Simulation summary

With hybrid DFT (HSE06), we obtain for the (Sr<sub>Zr</sub> + Ta<sub>Zr</sub>) complex in monoclinic zirconium oxide (space group P2<sub>1</sub>/c, No. 14) (charge 0, spin 1/2, about C1 symmetry, nucleus: Sr with 7 O at 2.33 to 2.47 Å, part of the defect, 2.38 Å from the atom with the most spin) (remark: this charge is never the stable one; the isotropic part lacks core polarization) an isotropic ⁸⁷Sr hyperfine coupling constant of -16.2 MHz and a ⁸⁷Sr anisotropic hyperfine coupling b (A∥ = a + 2b) of -5.10 MHz.
With PBEsol on HSE06 geometries, we obtain for the (Sn<sub>Hf</sub> + Sr<sub>Hf</sub>) complex in monoclinic hafnium dioxide (charge -1, spin 1/2, about C1 symmetry, nucleus: Sr with 7 O at 2.27 to 2.52 Å, part of the defect, 4.45 Å from the atom with the most spin) (remark: this charge is never the stable one; the isotropic part lacks core polarization) an isotropic ⁸⁷Sr hyperfine coupling constant of -11.0 MHz and a ⁸⁷Sr anisotropic hyperfine coupling b (A∥ = a + 2b) of -3.90 MHz.